First-principles data

We ran r²SCAN with HSE06 band edges on Ga on Ga2AsSb(001) (remark: this method failed a lab check: a barrier's change between two contacts on one III–V crystal; this method failed a lab check: a barrier's change between two nitrides or other such compounds on Si or Ge) and found that its n-SBH is 0.28 eV and its p-SBH is 0.13 eV. We ran r²SCAN with HSE06 band edges on nickel disilicide/silicon (001), with interfacial Sb (remark: this method failed its lab check) and found that its n-SBH is -0.08 eV and its p-SBH is 1.20 eV. When vanadium aluminum carbide/c-BN (110) is calculated with r²SCAN with HSE06 band edges (remark: this method failed its lab check), the n-SBH is 3.09 eV and the p-SBH is 2.69 eV. We ran r²SCAN+rVV10 with HSE06 band edges on dicobalt silicide (100) deposited on copper aluminum diselenide (101) (remark: this method failed a lab check: a barrier's change between two metals on one substrate) and found that its n-SBH is 1.34 eV and its p-SBH is 0.97 eV. When SrSi on Ge(110) is calculated with r²SCAN with HSE06 band edges, the n-SBH is 0.76 eV and the p-SBH is -0.10 eV. We ran r²SCAN with hybrid band edges on silicon covered by a-Si0.9Nb0.1O2.05 (remark: a learned potential made the glass; this method failed its lab check) and found that its electron barrier height is 2.10 eV and its hole barrier height is 5.392 eV. We ran r²SCAN with HSE06 band edges on Ru2Si/silicon (110), with interfacial Sr (remark: this method failed its lab check) and found that its n-SBH is 0.53 eV and its p-SBH is 0.59 eV. When tungsten (110)/tungsten trioxide (010) is calculated with r²SCAN+rVV10 with HSE06 band edges, the n-SBH is -0.10 eV.